Computed values

Experimentally, LuTaO4 (phase not stated) has a density of 9.75 g/cm³. LuTaO₄ (lutetium tantalate) in I4₁/a was studied in r²SCAN+U, where its ρ_calc equals 9.81 g/cm^3 and its energy above the convex hull of competing phases equals 14 meV atom⁻¹.

Measurements on YS2 (phase not stated) find a density of 4.35 g/cm³ (x-ray). Within r2SCAN meta-GGA, YS₂ (yttrium disulfide) in P2₁/c is found to have a ρ_calc of 4.19 g/cm^3, an energy above the convex hull of competing phases of 19 meV atom⁻¹ and an atomization energy per atom of 5.32 eV atom⁻¹.

Within r²SCAN+rVV10, NiSnF₈ in P1̄ is found to have a ρ_calc of 4.53 g/cm^3, an energy above the convex hull of competing phases of 30 meV atom⁻¹ and an atomization energy per atom of 3.66 eV atom⁻¹.

Sn2Nb2O7 in Cc was studied in r²SCAN+rVV10, where its ρ_calc equals 5.80 g/cm^3 and its atomization energy per atom equals 6.01 eV atom⁻¹.

Within r²SCAN+D4, Bi₃SbS₆ in Cm is found to have a ρ_calc of 5.83 g/cm^3 and an energy above the convex hull of competing phases of 50 meV atom⁻¹.

Within r2SCAN meta-GGA, Sc₄Ir₅Ga in P4/mmm is found to have a ρ_calc of 12.57 g/cm^3, an atomization energy per atom of 6.45 eV atom⁻¹ and a D(EF) of 0.203 per eV per atom.

CsGd₂Ru₆Si₄As₂ in I4/mmm was studied in r2SCAN meta-GGA, where its ρ_calc equals 7.50 g/cm^3, its energy above the convex hull of competing phases equals 16 meV atom⁻¹, its atomization energy per atom equals 5.53 eV atom⁻¹ and its D(EF) equals 0.30 per eV per atom.

Within r²SCAN+rVV10, WMoSe₄ in Ama2 is found to have a ρ_calc of 7.65 g/cm^3, an energy above the convex hull of competing phases of 29 meV atom⁻¹ and an atomization energy per atom of 4.86 eV atom⁻¹.

ThO(CO₃) (thorium oxycarbonate) in Pmma was studied in r²SCAN+rVV10, where its ρ_calc equals 5.02 g/cm^3 and its atomization energy per atom equals 6.97 eV atom⁻¹.

Within HSEsol, LiLaAg₁₅Ga₈Al₇Se₃₂ in P1 is found to have a ρ_calc of 5.35 g/cm^3 and an energy above the convex hull of competing phases of 27 meV atom⁻¹.

Within DFT (PBEsol), MnNb35N18 in Cm is found to have a ρ_calc of 8.35 g/cm^3, an energy above the convex hull of competing phases of 22 meV atom⁻¹ and a D(EF) of 0.42 per eV per atom.

Within r²SCAN+rVV10, AlIrBr₂Cl₄ in C2/c is found to have a ρ_calc of 4.57 g/cm^3 and an atomization energy per atom of 3.62 eV atom⁻¹.

Ag₆Hg₃In₂ in P3̄ was studied in r2SCAN meta-GGA, where its ρ_calc equals 10.89 g/cm^3, its atomization energy per atom equals 2.13 eV atom⁻¹ and its D(EF) equals 0.306 per eV per atom.

Within r²SCAN+U+rVV10, CoHPO3·H2O in Ama2 is found to have a ρ_calc of 3.00 g/cm^3 and an energy above the convex hull of competing phases of 31 meV atom⁻¹.

Within r2SCAN meta-GGA, WFeSi in F4̄3m is found to have a ρ_calc of 10.64 g/cm^3, an energy above the convex hull of competing phases of 95 meV atom⁻¹ and an atomization energy per atom of 5.94 eV atom⁻¹.

La2OTe2 in Pmmn was studied in r2SCAN meta-GGA, where its ρ_calc equals 6.32 g/cm^3, its energy above the convex hull of competing phases equals 28 meV atom⁻¹ and its atomization energy per atom equals 5.61 eV atom⁻¹.